Calculated properties

[DFT-LDA] Sn2ZrF8 (C2/m), two-dimensional (2D) nanosheet, 2-layer (remark: doubtful): mh* (harmonic average over directions) = 1.868 m0
[r²SCAN+D3(BJ)] ZrHf2S6 (P-31m): mh* (harmonic average over directions) = 0.784 m0, G_Hill = 27.06 GPa, E_Hill = 65.95 GPa, C11 = 151.0 GPa, C12 = 29.12 GPa, C13 = 8.34 GPa
[DFT (r2SCAN)] Zr3TiSi4O16 (C2): mh* (harmonic average over directions) = 1.576 m0, ZrSiO4–TiSiO4 mixing energy (I41/a endmembers as reference) = 13.33 meV atom⁻¹
[TASK] AlGa2S3 (Cm): mh* (harmonic average over directions) = 1.093 m0
[DFT (r2SCAN)] Al3GaPAs2Sb (P1): mh* (harmonic average over directions) = 0.243 m0, Ga4PAs2Sb–Al4PAs2Sb mixing energy (I-4 endmembers as reference) = 2.681 meV atom⁻¹
[DFT (PBEsol)] SrS2O (Aea2) (remark: doubtful): mh* (harmonic average over directions) = 0.932 m0
[TASK] CaZrO3 (R-3) (remark: doubtful): mh* (harmonic average over directions) = 2.514 m0
[vdW-DF3-opt2] Ga2AlAs3 (C2): mh* (harmonic average over directions) = 0.111 m0
[DFT-LDA] Sr4P2ClBr (P2/m): mh* (harmonic average over directions) = 0.660 m0, G_Hill = 23.73 GPa, E_Hill = 59.21 GPa, ν_VRH = 0.247, aggregate compressional wave velocity VP = 4.306 km/s, speed of sound (shear waves, polycrystal) = 2.494 km/s
[DFT (r2SCAN)] YSc3Al2N6 (Cm): mh* (harmonic average over directions) = 0.441 m0, G_Hill = 132.9 GPa, E_Hill = 328.2 GPa, Sc2AlN3–Y2AlN3 mixing energy (C2/m endmembers as reference) = 31.04 meV atom⁻¹, ν_VRH = 0.235, aggregate compressional wave velocity VP = 9.160 km/s
[DFT-LDA] InPbClI2 (Cmcm), sheet, 3 layers (remark: doubtful): mh* (harmonic average over directions) = 0.848 m0
[DFT (PBEsol)] Na4H4ClF7 (Cm) (remark: doubtful): mh* (harmonic average over directions) = 5.460 m0
[DFT (r2SCAN)] Rb2ZrCl4Br2 (I4/m) (remark: doubtful): mh* (harmonic average over directions) = 1.899 m0
[HISS+SOC] CaBiBS4 (C2/m), two-dimensional (2D) nanosheet, 2-layer (remark: doubtful): mh* (harmonic average over directions) = 0.560 m0
[DFT (r2SCAN)] BaScCuSe3 (P21/m): mh* (harmonic average over directions) = 0.732 m0
[DFT (r2SCAN)] Sb2OS2 (Cmc21): mh* (harmonic average over directions) = 0.439 m0
[DFT (r2SCAN)] hexagonal LiO (P63/mmc) (remark: doubtful): mh* (harmonic average over directions) = 3.013 m0
[DFT (r2SCAN)] Rb2SrZn2S4 (C2/m) (remark: doubtful): mh* (harmonic average over directions) = 1.040 m0
[r²SCAN-L] Ba2SrCaS4 (P2/m): mh* (harmonic average over directions) = 0.674 m0
[DFT-LDA] Cs3TlCd2Ti2O8 (P-4) (remark: doubtful): mh* (harmonic average over directions) = 2.252 m0
[SCAN+rVV10] Sn4SeSTe2 (Pm): mh* (harmonic average over directions) = 0.288 m0, Sn2STe–Sn2SeTe mixing energy (Pmc21 endmembers as reference) = 0.977 meV atom⁻¹
[hybrid DFT (HSE06)] Fr2NiHF3 (Fmm2) (remark: doubtful): mh* (harmonic average over directions) = 7.332 m0
[DFT (PBEsol)] Zn4SnSi3P8 (C2): mh* (harmonic average over directions) = 0.322 m0, ZnSnP2–ZnSiP2 mixing energy (I-42d endmembers as reference) = 13 meV atom⁻¹
[DFT (r2SCAN)] Mg2CdZnO4 (I-42m): mh* (harmonic average over directions) = 0.847 m0